formula, symmetry, theory, CIELAB lightness L*, colour parameter a*, CIELAB b*, C*_ab
Au10SnSr, "Pmmm, #47", r2SCAN, 80, 4, 6, 7